{"formula": "rock salt magnesium selenide", "sg": "No. 225", "xc": "RPA@r2SCAN", "total energy per atom referenced to the zinc-blende (B3) structure [meV/atom]": -4.77}